First-principles data

* the reactant complex of the gas-phase oxidative addition Ir(hfac)(CO) + HI → IrH(hfac)I(CO), singlet; hfac: hexafluoroacetylacetonate: ωB97X-D3(BJ) iodine–hydrogen distance for the bond that the reaction cleaves 1.62 Å, I–H Mayer BO (bond cleaved in the reaction) 0.95, d(Ir–I) for the bond formed by the reaction 2.56 Å, Mayer bond order (MBO) of the Ir–I bond created during the reaction 0.67, d(Ir–H) for the bond formed by the reaction 3.18 Å, Mayer bond order (MBO) of the Ir–H bond created during the reaction 0.00
* the gas-phase oxidative addition Mo(CH2CHCHCH2)2 + HI → MoH(CH2CHCHCH2)2I: ωB97X-D3(BJ) (remark: a species has a lower, rearranged form) iodine–hydrogen distance across the broken bond in the product 3.21 Å, I-H Mayer BO (cleaved bond, product) 0.00, r(Mo–I) for the bond formed in the product 2.70 Å, Mo-I Mayer BO (bond formed, product) 1.03, r(Mo–H) for the bond formed in the product 1.66 Å, Mo-H Mayer BO (bond formed, product) 0.86